Calculated properties

Crystal; Symmetry; Case; Method; a_iso(¹⁴N) [MHz]; ¹⁴N anisotropic hyperfine constant b (A∥ = a + 2b) [MHz]; ¹⁴N nuclear quadrupole coupling constant [MHz]; Spin density integrated over the atom's Voronoi cell [electrons]
wurtzite aluminium nitride; P6_3mc; lithium–titanium defect pair (LiAl–TiAl), charge -2, spin 1/2, about Cs symmetry, nucleus: N with 2 Al at 1.82 Å, 1 Ti at 1.86 Å and 1 Li at 2.08 Å, 1.86 Å from the atom with the most spin; PBEsol on HSE06 geometries; -3.45; -0.55; -0.86; -0.016